Q: What does rev-vdW-DF2 give for orthorhombic VNiSi (vanadium nickel silicide) (space group Imma)?
A: The volume is 11.8 Å3/atom.

Q: What does r2SCAN give for tetragonal CsZnTlF$_4$ (cesium zinc thallium fluoride) (space group I4mm)?
A: The volume is 18.2 Å3/atom.

Q: What does HSE06 give for rhombohedral Ta-Nb-Co-Cu compound TaNbCo$_3$Cu (space group R3m)?
A: The volume is 12.6 Å3/atom.

Q: What does WC give for trigonal TiSi$_2$O$_6$ (space group P$\bar{3}$1m)?
A: The volume is 8.7 Å3/atom.